Q: What does transition-state theory on optB88-vdW//r²SCAN+rVV10 give for the reaction EtI → C2H4* + I* + H* (in which further bonds part too; EtI = iodoethane) on bare Ru(0001) slab (1.01 nm² cell, gas at 10 Pa) (remark: r2SCAN+rVV10 missed its lab check on sticking probabilities; a lower path may exist; a structure isn't fully relaxed; its electronic state is in doubt)?
A: The log10 γ (γ = reaction probability per collision) at 250 °C is 0.0.

Task: estimate the transition-state theory on optB88-vdW//r²SCAN+rVV10 result for the reaction PhSH → SPh* + H* (by S-H scission; PhSH = benzenethiol) on bare Mo(110) (1.12 nm² cell, gas at 10 Pa) (remark: r2SCAN+rVV10 missed its lab check on sticking probabilities; an upper limit; no saddle was found).
Answer: log10 γ (γ = reaction probability per collision) at 250 °C 0.0

Task: estimate the transition-state theory on rev-vdW-DF2//r²SCAN+rVV10 result for the reaction O-H* + Mo(NtBu)2(NMe2)2 → O-Mo(NtBu)2(NMe2)* + HNMe2 (Mo(NtBu)2(NMe2)2 = bis(tert-butylimido)bis(dimethylamido)molybdenum) on amorphous WO3 slab with a surface OH density of 4.1 per nm², modeling the native oxide on tungsten (1.46 nm² cell, gas at 10 Pa) (remark: this method missed its lab check on sticking probabilities; an upper limit; no saddle was found; one patch of a glass that a learned potential made).
Answer: log10 γ (γ = reaction probability per collision) at 250 °C 0.0

Q: What does transition-state theory with Eckart tunneling on ωB97M-V//ωB97X-D3(BJ) give for SiH2(CH3)2 + SiH2 → CH3SiH(CH3)SiH3 (insertion, gas phase) (remark: this method missed its lab check on rates; in ωB97M-V at 300 °C it's limited by collisions, so only an upper bound; a lower saddle may exist; overstated, as the saddle lies below the reactants; may be far slower at low pressure)?
A: The decadic logarithm of the fraction of reactive collisions in the infinite-pressure limit at 100 °C is 0.0, the decadic logarithm of the fraction of reactive collisions in the infinite-pressure limit at 200 °C is 0.0, the decadic logarithm of the fraction of reactive collisions in the infinite-pressure limit at 300 °C is -0.1 and the decadic logarithm of the fraction of reactive collisions in the infinite-pressure limit at 400 °C is -0.3.

Task: estimate the transition-state theory on r²SCAN+rVV10 result for the reaction O-H* + Ru(EtCp)(NC4H4) → O-Ru(EtCp)* + pyrrole (Ru(EtCp)(NC4H4) = (ethylcyclopentadienyl)(pyrrolyl)ruthenium) at a full inhibitor layer of acetic acid (bound by AcOH + OH* → C2H3O2* + H2O; 0.7 per nm²) on methylated a-SiO2 (SiOCH model) with 2.8 Si-CH3 and 1.4 OH per nm² (1.45 nm² cell, gas at 10 Pa) (remark: not checked against measurements; no saddle was found; one patch of a glass that a learned potential made; the products lie above the transition state; the slab may have a lower form; with estimated vibrations).
Answer: log10 γ (γ = reaction probability per collision) at 250 °C -14.9

Q: What does transition-state theory with Eckart tunneling on ωB97M-V//ωB97X-D3(BJ) give for the gas-phase silylation Rh(EtCp)(chd) + SiH4 → Rh(SiH3)(chd) + EtCpH (EtCpH: 1-ethylcyclopentadiene, chd: 1,3-cyclohexadiene) (remark: not checked against measurements; part of the path wasn't followed, so the barrier may be higher)?
A: The decadic logarithm of the fraction of reactive collisions in the infinite-pressure limit at 100 °C is -24.0, the decadic logarithm of the fraction of reactive collisions in the infinite-pressure limit at 200 °C is -18.7, the decadic logarithm of the fraction of reactive collisions in the infinite-pressure limit at 300 °C is -15.9 and the decadic logarithm of the fraction of reactive collisions in the infinite-pressure limit at 400 °C is -14.1.

Q: What does transition-state theory on r²SCAN+rVV10 give for the reaction O-H* + BCl3 → O-BCl2* + HCl on a-Si2N2O surface with 1.7 NH2 nm⁻², 3.4 OH nm⁻² and 3.4 NH nm⁻² (1.18 nm² cell, gas at 10 Pa) (remark: this method missed its lab check on sticking probabilities; a lower path may exist; a proton moves first, over the path's highest saddle; its edge-sharing tetrahedra may be unusually reactive; one patch of a glass that a learned potential made; the slab has a lower form)?
A: The log10 γ (γ = reaction probability per collision) at 250 °C is 0.0.

Task: estimate the transition-state theory with Eckart tunneling on ωB97M-V//ωB97X-D3(BJ) result for the gas-phase protolysis MoOCl4 + HCOOH → MoO(HCOO)Cl3 + HCl (remark: this method missed its lab check on rates; overstated, as the saddle lies below the reactants).
Answer: decadic logarithm of the fraction of reactive collisions in the infinite-pressure limit at 100 °C -3.3, decadic logarithm of the fraction of reactive collisions in the infinite-pressure limit at 200 °C -3.6, decadic logarithm of the fraction of reactive collisions in the infinite-pressure limit at 300 °C -3.7 and decadic logarithm of the fraction of reactive collisions in the infinite-pressure limit at 400 °C -3.7

Q: What does transition-state theory with Eckart tunneling on ωB97M-V//ωB97X-D3(BJ) give for the ligand-exchange pathway from Nb(CH3)3Cl2 + Si2H6 to NbH(CH3)2Cl2 + CH3SiH2SiH3 in the gas phase (remark: not checked against measurements)?
A: The decadic logarithm of the fraction of reactive collisions in the infinite-pressure limit at 100 °C is -22.4, the decadic logarithm of the fraction of reactive collisions in the infinite-pressure limit at 200 °C is -19.0, the decadic logarithm of the fraction of reactive collisions in the infinite-pressure limit at 300 °C is -16.8 and the decadic logarithm of the fraction of reactive collisions in the infinite-pressure limit at 400 °C is -15.2.

Task: estimate the transition-state theory on r²SCAN+rVV10 result for the reaction N-H* + Si2Cl6 → N-Si(SiCl3)Cl2* + HCl on amorphous Si3N4 with 4.3 NH2 and 4.3 NH per nm² (1.16 nm² cell, gas at 10 Pa) (remark: this method missed its lab check on sticking probabilities; its edge-sharing tetrahedra may be unusually reactive; one patch of a glass that a learned potential made; the slab has a lower form).
Answer: log10 γ (γ = reaction probability per collision) at 250 °C -1.7

Task: estimate the transition-state theory with Eckart tunneling on ωB97M-V//ωB97X-D3(BJ) result for the gas-phase insertion MoO2Cl2 + SiF2 → MoO2(SiClF2)Cl (remark: this method missed its lab check on rates; a lower saddle may exist; may be far slower at low pressure).
Answer: decadic logarithm of the fraction of reactive collisions in the infinite-pressure limit at 100 °C -6.3, decadic logarithm of the fraction of reactive collisions in the infinite-pressure limit at 200 °C -6.1, decadic logarithm of the fraction of reactive collisions in the infinite-pressure limit at 300 °C -6.0 and decadic logarithm of the fraction of reactive collisions in the infinite-pressure limit at 400 °C -5.9

Task: estimate the transition-state theory with Eckart tunneling on ωB97M-V//ωB97X-D3(BJ) result for the gas-phase oxidative addition MoCp2 + Si2H6 → Mo(SiH3)2Cp2 (remark: this method missed its lab check on rates; needs a change of spin, so may be far slower; may be far slower at low pressure; a path in another spin may be far faster).
Answer: decadic logarithm of the limiting high-pressure reaction probability per collision for the S = 1 pathway at 100 °C -12.2, decadic logarithm of the limiting high-pressure reaction probability per collision for the S = 1 pathway at 200 °C -10.7, decadic logarithm of the limiting high-pressure reaction probability per collision for the S = 1 pathway at 300 °C -9.7 and decadic logarithm of the limiting high-pressure reaction probability per collision for the S = 1 pathway at 400 °C -9.0